How well do first-principles methods describe Li2Cr2O7·2H2O (C2/c)?

Density. Calculations give 2.44 g/cm³ with r2SCAN. In the lab it is 2.27 g/cm³ (single crystal, direct density measurement) and 2.32 g/cm³ (single crystal, X-ray density, X-ray diffraction).